At the r2SCAN+rVV10 level, the etch step (*N)2(*NH)SiH + H2O(g) → (*N)2(*NH)Si(OH) + H2(g) (H2O replacing H) on β-phase Si3N4(0001) with 6.0 Si-H and 6.0 NH per square nanometre (1.50 nm² slab model) shows a highest occupied level of the slab relative to the vacuum level before reaction of -5.15 eV, a slab conduction band minimum (CBM) including surface states, relative to vacuum, before reaction of -0.64 eV and a Δμ⊥ per cell (initial surface → TS, outward positive) of -0.10 e Å. According to RPBE//rev-vdW-DF2, the reaction Sc(Me-amd)Cp2* → Sc(cyclo[CCHCHCHCH])(Me-amd)(Cp)* + H* on Al/Sc-terminated Al3Sc(111) precovered with 10.3 Sc per nm² (2.03 nm² cell, Me-amd: N,N'-dimethylacetamidinate) (remark: the barrier may be far too high, as the path may not begin at the reactant's lowest pose; the surface itself rearranges; the program warned about an electronic state; the barrier may be far too high, as the top wasn't joined to the reactant; no saddle, as the path falls straight to the products) has an apparent activation energy along the proposed path, relative to the reactant in the gas phase of -0.08 eV. According to LC-ωPBE-D3(BJ)/SMD//B3LYP-D4, the aqueous-phase reaction of HF and H3O⁺ with the Si cluster model SiH(SiH3)(OH)-SiH3 that breaks the Si–Si bond (reactants plus 3 explicit H2O, preformed etchant complex conc. 1 M, associative mechanism) (remark: this method missed its lab check) has a maximum Gibbs energy rise from the reactants or any minimum to a later transition state at 25 °C of 122.5 kJ/mol and a lg(k/s⁻¹) per bond from Eyring theory at 25 °C and c(preassociated etchant) = 1 mol/L of -8.7. At the PBEsol level, the band of the rock of CH3 bonded to N (mixed with the antisymmetric deformation of CH3 bonded to N; the highest in wavenumber of 3 such; one mode per cell) at the reacting site before the step O-Hf(C5H5)(NMe2)(OH)* + H2O → O-Hf(C5H5)(OH)2* + HNMe2 (earlier: HfCp(NMe2)3 binds at O-H and loses NMe2 as HNMe2, then H2O replaces the grafted group's NMe2 with OH, releasing HNMe2) on low-cristobalite SiO2(101) (single-silanol coverage: 4.9 nm⁻²) (A_cell = 1.6 nm²) (remark: such values missed their lab check in r2SCAN+rVV10) shows a harmonic normal-mode frequency of 1226 cm⁻¹. At the PBEsol on HSE06 geometries level, a defect pair of the hydrogen interstitial and a silicon atom occupying a hafnium lattice site (H_i–Si_Hf) in polar orthorhombic hafnia (Pca2_1) (spin-1/2 center with charge 0 and roughly C1 symmetry) (remark: this charge is never the stable one; the electron may be partly the host's own) shows a sum of H atomic spin populations of 0.21 electrons, a sum of Hf atomic spin populations of 0.05 electrons, a sum of O atomic spin populations of 0.38 electrons and a sum of Si atomic spin populations of 0.36 electrons. According to r2SCAN, an In atom (bonded to 6 O; 3.92 Å from the defect) at an O vacancy (charge 0; the missing O was bonded to 3 In and 1 Zn; nearest metals In at 1.8 Å, In at 2.1 Å, Zn at 2.4 Å, In at 2.4 Å and Ga at 2.9 Å) in a-In–Ga–Zn–O with cation ratio In:Ga:Zn = 3:1:1 (remark: not checked against measurements; a learned potential made the glass; with the core hole its sign may differ) has an initial-state contribution to the In 1s binding energy shift from the average over In atoms in the defect-free film of 0.08 eV and an initial-state In 1s core-level shift (CLS) from the same atom's binding energy in the pristine structure of 0.25 eV. At the PBEsol level, ZrO2:Ce (6.25 cat%) in the monoclinic P21/c phase (epitaxially strained to the (001) plane of the polar phase at +2% biaxial strain, in its own lowest-energy orientation, single Zr30Ce2O64 SQS) (remark: not checked against measurements) shows a ΔE vs. polar Pca21 film of -70.5 meV per formula unit. According to r2SCAN ΔSCF, a defect pair of a sodium atom occupying a copper lattice site and a chlorine atom occupying an oxygen lattice site (NaCu–ClO) in cuprite (copper(I) oxide) (charge +1, atom: Cl with 3 Cu at 2.11 to 2.18 Å and 1 Na at 2.51 Å, part of the defect) (remark: such values missed their lab check, which had only other elements) has a Cl 2p BE shift referenced to the chlorine-on-oxygen defect with charge +1 of -0.68 eV, a Cl 2p BE shift due to initial-state effects, relative to the Cl-on-O defect at q = +1 of -0.80 eV and a final-state relaxation contribution to the Cl 2p BE shift (reference: Cl on the O sublattice at charge +1) of 0.12 eV. According to HSE06-D3(BJ)//r2SCAN+rVV10, the reaction Mn* + 2 Cl* + 2 CH3OH(g) → Mn vacancy + Mn(OCH3)2(g) + 2 HCl(g) at a top Mn atom (originally bonded to 5 Cl) on MnCl2 surface with (10-14) orientation (A = 1.58 nm² per surface cell) (remark: r2SCAN+rVV10 missed its lab check on which materials etch) has an overall reaction energy per atom removed of 4.93 eV. According to HSE06 on r2SCAN geometries, an O atom (bonded to 2 In and 1 Zn at 2.02 to 2.12 Å) in a-In–Ga–Zn–O with cation ratio In:Ga:Zn = 10:1:1 (no defects, quench #6) (remark: such values missed their lab check; a learned potential made the glass) has a nuclear quadrupole coupling constant C_Q of ¹⁷O of 2.97 MHz. According to r2SCAN-D4//ωB97X-D3(BJ), the pre-abstraction complex for Hf(CH3O)4 + NH2 → Hf(CH3O)3(HCHO) + NH3 (gas phase) (spin doublet) (remark: not checked against measurements) has an enthalpy relative to the separated reactants at 298 K of -49.9 kJ/mol. At the BEEF-vdW on rev-vdW-DF2 geometries level, an ordered monolayer of the phosphonic acid C4H11O3P (R-PO(OH)2 → RPO3H* + ½ H2, R = butyl) on clean (100) facet of ZrN (molecules packed at 3.18 per nm², 1 to a cell) (remark: this kind of calculation missed its lab check; such changes were mostly too negative) shows a work-function modification Δϕ due to the coating of 0.28 eV. According to RPBE//rev-vdW-DF2, CH3O/Ru(0001) (methylcyclopentadienyl precoverage 1.9 nm⁻²) (lateral cell area: 1.59 nm²) (remark: the same calculation in rev-vdW-DF2 missed its lab check on clean surfaces) has an E_form (ref. CH4(g), H2O(g), H2(g)) of 1.33 eV. At the r2SCAN level, diffusion of the pair of substitutional B and a vacancy on Si sites along the coincidence interface of tetragonal WSi2(110) with Ti-terminated TiN(111) (4:9 heterointerface supercell, azimuthal angle 0.2°, misfit strain of 1.2% and 0.4% accommodated in TiN) (remark: this method missed its lab check; an idealized interface) shows a defect segregation energy with respect to bulk WSi2 (negative = bound) of -1.39 eV. At the r2SCAN+rVV10 level, the reaction Si-O + CH3OH → Si-OCH3 + H-O of one molecule with one Si-O bond in amorphous SiOCN with 11% H (modelled as Si40O40N18C10H14) (at one 1.62 Å bond picked as typical, with the attacked Si bonded to 2 O and 2 N, and the leaving O to 2 Si at an angle of 130° to the bond, with the molecule beside it, before it reacts) (remark: the glass is a bond-switching model) shows a Si–O distance (attacked atom to leaving atom) of 1.60 Å, a distance of the molecule's oxygen atom from the attacked silicon atom of 4.09 Å, a distance d(O–H) between the molecule's O and the H being transferred of 0.98 Å and an O···H distance (leaving atom to transferred atom) of 3.66 Å. According to LAK on r2SCAN geometries, an O atom (bonded to 2 In and 2 Ga; 2.70 Å from the defect) at an O vacancy holding two H (charge 0; as two H on metals; the missing O was bonded to 4 In; nearest metals In at 2.1 Å, In at 2.2 Å, In at 2.3 Å, In at 2.4 Å and Ga at 3.2 Å) in a-In–Ga–Zn–O with cation ratio In:Ga:Zn = 4:1:1 (remark: such values missed their lab check; a learned potential made the glass) has a nuclear quadrupole coupling constant C_Q of ¹⁷O of 3.80 MHz.